When orthorhombic In2BN2P (space group Imm2) is calculated with DFT (PBEsol) (remark: without LO-TO splitting), the top optical phonon is 888 cm-1. When Ga2AlAsSb2 (space group I-4m2) (-1% uniaxial strain along [110]) is calculated with DFT (r2SCAN) (remark: without LO-TO splitting), the top optical phonon is 272 cm-1. We ran MACE-MPA-0 (machine-learned potential) on cubic WNi4Cu (space group F-43m) and found that its volume is 12 Å³/atom. We ran PBEsol+SOC on trigonal Mg5ZnTe6 (space group P-31m) and found that its volume is 25 Å³/atom.